Computed values

TiCoSi [P-62m]; PBEsol; density of states within about 0.4 eV of the Fermi level 0.708 states/eV per atom